| Formula | Space group | System | Method | Remark | Result |
|---|---|---|---|---|---|
| polar orthorhombic (Pca21) Hf0.5Zr0.5O2 with Ga on 6.25% of the cation sites and P on 6.25% of the cation sites | - | stress-free, one quasi-random Hf14Zr14Ga2P2O64 cell, single domain, axis 1 the long one and 3 along the polarization as counted from fluorite | r²SCAN | not checked against measurements; functionals disagree widely | piezoelectric constant d33 -0.3 pm/V; piezoelectric constant d33,f of a clamped film (along c) -4.15 pm/V |
| monoclinic HfO2 | P21/c | complex of a Sc dopant on a Hf site and the Cu interstitial (Sc_Hf–Cu_i), total spin moment of 1 μB in the -1 charge state and 0 μB in the -2 charge state | HISS | one charge is never the lowest (negative U); the host also self-traps holes; such values missed their lab check | emission width at 0 K (hole capture at charge -2) 0.52 eV |
| bare W(110) slab | - | one impact of a neutral 50 eV Ar atom, incidence: normal, aim offset: 0.1 Å from center of widest top-layer gap, impact parameters: 1.57 Å (W, top) and 1.73 Å (W, top), slab: 0 K, depth origin: highest host atom (negative = above) | r2SCAN molecular dynamics | one trajectory, not a mean | depth of the projectile (at 28.1 fs) -0.10 Å; depth of the projectile (at 34.8 fs) 0.53 Å; depth of the projectile (at 39.3 fs) 0.83 Å; depth of the projectile (at 61 fs) 0.06 Å; depth of the projectile (at 93 fs) -1.62 Å; depth of the projectile (at 112.5 fs) -2.77 Å |
| HCOO adsorbed on Rh(211) precovered with 1.7 (Cp) per nm² | - | 1.78 nm² cell | RPBE//rev-vdW-DF2 | the same calculation in rev-vdW-DF2 missed its lab check on clean surfaces; the search may have missed a lower arrangement of the layer; the clean surface's cell may differ in width | change in adsorption energy from the clean surface (positive if weaker) -0.01 eV |
| an O vacancy holding one H in amorphous In-W-Zn oxide (In:W:Zn = 3:1:2) | - | - | HISS | a learned potential made the glass; not checked against measurements; single trapped electrons weren't searched, and may be lower in hybrids; at some sites another trap is over 1 eV lower | standard deviation over sites of the transition level (+1/-1) 0.36 eV; standard deviation over sites of the transition level (+1/-1, after any downhill hop at each charge) 0.37 eV |
| TiN(111), with a full layer of O in the places of the next N, and H on one O in three | - | - | r2SCAN+rVV10 | an idealized termination | work function 3.55 eV |
| GaAs (F-43m) at a substitutional B doping level of 6.9×10²⁰ cm⁻³ (Ga-site dopant fraction x = 3.12%) | - | without spin-orbit coupling, periodic arrangement of neutral dopant atoms, undoped bulk r2SCAN cell dimensions | LAK on r2SCAN geometries | not checked against measurements | energy of the conduction valley at L relative to the band edge (undoped host) 0.269 eV; change on doping in the energy of the conduction valley at L relative to the band edge 0.093 eV |
| reaction (CH3)2NNH2* → N(CH3)2* + NH2* on Ir(111) precovered with 1.9 (MeCp) per nm² | - | cell cross-section 1.61 nm^2 | rev-vdW-DF2 | this method missed its lab check on clean surfaces' barriers; the clean surface's cell may differ in width | energy of the transition state less that on the clean surface, both relative to the gas 0.58 eV |
| the reaction 3 NiCp(NO)(g) + AlCl3(g) → Ni3Al(s) + 6 C2H2(g) + 3 CO(g) + 3/2 N2(g) + 3 HCl(g) | - | - | ωB97M-V with measured sublimation enthalpies and rev-vdW-DF2's formation energy of the solid | this method missed its lab check | reaction enthalpy at 298 K 4.20 eV |
| Pd-doped stepped Mo(321) (one dopant atom on the Mo site 2.3 Å below the surface) | - | - | BEEF-vdW on rescaled rev-vdW-DF2 geometries | the same calculation in rev-vdW-DF2 missed its lab check on pure metals | substitution energy (Pd taken from solid Pd, Mo returned to solid Mo) 1.22 eV; segregation energy (from the like site 4.0 Å deep, negative if this site is favored) 0.33 eV |
| gaseous InEt(hmds) | - | name: (bis(trimethylsilyl)amido)(ethyl)indium | binary-encounter-Bethe (BEB) theory on G0W0 levels//ωB97X-D3(BJ) | not checked against measurements | total electron-impact ionization cross section at 8 eV 0.172 Å²; total electron-impact ionization cross section at 10 eV 0.854 Å²; total electron-impact ionization cross section at 12 eV 2.37 Å²; total electron-impact ionization cross section at 15 eV 6.68 Å²; total electron-impact ionization cross section at 20 eV 16.0 Å²; total electron-impact ionization cross section at 30 eV 28.7 Å² |
| GaP(001)-(2×4) with mixed dimers and no other adsorbates | - | reaction Cl* + H* → HCl(g) (recombinative desorption) at the two atoms of one dimer (Ga-Cl and P-H), slab area 2.36 nm² per cell | r2SCAN+rVV10 | - | change in the cell's outward dipole (after the step, with any gaseous product gone, from the surface before the step) 0.42 e Å |
| wurtzite Al0.67Sc0.33N(0001) film sandwiched between two Pt(111) electrodes under short-circuit boundary conditions | - | 8 cation planes thick, ordered alloy with zigzag chains of the rarer cation, fcc Pt strained to fit the film, abrupt single-domain model, with Sc in place of all the outermost cations at its top interface | RPBE on r2SCAN+rVV10 geometries | not checked against measurements | difference between the polarities in the two interfaces' mean electron barrier (polarized up minus down) 0.29 eV; energy difference between the polarities (polarized up minus down) -0.81 J/m² |
| monoclinic ZrO2 | P21/c | complex of a Ca dopant on a Zr site and a Si dopant on a Zr site (Ca_Zr–Si_Zr), charge -1, spin 1/2, about C1 symmetry, nucleus: O with 1 O at 2.13 Å and 3 Zr at 2.18 to 2.26 Å, with the most spin | HSE | this charge is never the stable one | net p spin on the atom (in its PAW sphere) 0.550 electrons |
| OsAl | Pm-3m | free-standing (110) slab, 1.06 nm thick,, 5-atomic-layer film with current flowing along [001] at 300 K | PBEsol + non-self-consistent spin-orbit coupling on rescaled r2SCAN geometries | not checked against measurements | ballistic conductance per width 13.8 G₀/nm; ballistic conductance per cross-sectional area 1.01 ×10¹⁵ S/m²; ratio to the bulk's ballistic conductance per area 0.833; ratio to the bulk's conductivity (at the same constant relaxation time) 0.589 |
| (0001)-oriented wurtzite Al0.67Sc0.33N between short-circuited titanium-terminated TiN(111) electrodes | - | 8 cation planes thick, ordered alloy with zigzag chains of the rarer cation, rock-salt TiN strained to fit the film, single domain, with In in place of all the outermost cations at its top interface, polarized toward the top interface | LDA on r2SCAN+rVV10 geometries | not checked against measurements; the electrode is strained by up to 5.6%; an interface reacted | shift of the top interface's electron barrier from the stoichiometric interface's -0.65 eV |
| cubic Y2O3 | Ia-3 | Be migration by the vacancy mechanism, path: the lowest for long-range travel, on Y's site, paired with a vacancy of Y, charge -4 | r²SCAN | the pair may not be bound; a rival form or path lies close; not checked against measurements | migration barrier at a hydrostatic volume change of -1.5% 2.428 eV; migration barrier at a hydrostatic volume change of +1.5% 2.358 eV; migration barrier at -2% biaxial strain in the (001) plane in the most favourable orientation 2.268 eV; migration barrier at +2% biaxial strain in the (001) plane in the most favourable orientation 2.301 eV; migration barrier at -1% strain under uniaxial stress along [110] in the most favourable orientation 2.447 eV; migration barrier at +1% strain under uniaxial stress along [110] in the most favourable orientation 2.419 eV |
| CH3 adsorbed on Si-terminated NbSi2(10-12) precovered with 5.2 I per nm² | - | cell cross-section 1.53 nm^2 | r2SCAN+rVV10//rev-vdW-DF2 | the same calculation in rev-vdW-DF2 missed its lab check on clean surfaces | adsorption energy (negative if bound) -2.48 eV; change in adsorption energy from the clean surface (positive if weaker) 0.04 eV |
| C | Fd-3m | substitutional Pd atom (Pd_C), charge -2, spin 1, about C3v symmetry, nucleus: Pd with 12 C at 1.88 to 2.56 Å, part of the defect and with the most spin | PBEsol on HSE06 geometries | - | net spin on the atom (in its Voronoi cell) 0.553 electrons |
| Be/Sb co-substituted anatase TiO2 with 1 Be and 2 Sb on the Ti sublattice per 16 f.u. | - | lowest-energy configuration found, zero stress | r2SCAN+rVV10 | this method missed its lab check; the rutile cell is partly reconstructed; the rutile cell can't hold a distortion that may lower it; these methods wrongly put other TiO2 phases below rutile | energy relative to the rutile phase 61.5 meV per formula unit |
| In2O3 (amorphous) | - | O atom (bonded to 4 In at 2.14 to 2.21 Å), pristine structure from quench run 5 | LAK on r2SCAN geometries | such values missed their lab check; a learned potential made the glass | quadrupole coupling C_Q of ¹⁷O 1.45 MHz |
| α-Al2O3 | - | Cu interstitial (Cu_i), net magnetization 1 μB (q = 0), 0 μB (q = -1), metastable geometry for q = -1 | r²SCAN | one charge is never the lowest (negative U); such values missed their lab check | relaxation energy (charge 0, from the geometry of charge -1) 2.07 eV; Huang Rhys factor (charge 0, from the geometry of charge -1) 53; effective phonon energy (charge 0, along the 0/-1 configuration coordinate) 34 meV; effective phonon energy (charge -1, along the 0/-1 configuration coordinate) 27 meV; emission width at 0 K (hole capture at charge -1) 0.72 eV |
| beta-Si3N4 | - | complex of an Al dopant on a Si site and Si on the N site (Al_Si–Si_N), N site type: 3 × Si at mean 1.73 Å, spin polarization 1 μB at q = +3 and 0 μB at q = +2, metastable minimum used for q = +2 | HISS | one charge is never the lowest (negative U); such barriers missed their lab check, and real ones can be far lower | classical capture barrier from the configuration-coordinate curves (hole capture at charge +2) 0.00 eV; Marcus capture barrier (hole capture at charge +2) 0.01 eV |
| wurtzite AlN | - | complex of a Ga dopant on an Al site and a Si dopant on an Al site (Ga_Al–Si_Al), most stable configuration of each charge state | r²SCAN | not checked against measurements | relaxation volume (charge -1, Fermi level at the valence band top) 6.2 Å³; relaxation volume (charge -1, Fermi level at the conduction band bottom) -0.6 Å³; slope of the formation energy with tensile biaxial strain in the (001) plane (charge -1, Fermi level at the valence band top) -130 meV/%; slope of the formation energy with tensile strain under uniaxial stress along [100] (charge -1, Fermi level at the valence band top, minimum over orientations) -50 meV/%; slope of the formation energy with tensile strain under uniaxial stress along [100] (charge -1, Fermi level at the valence band top, maximum over orientations) -39 meV/% |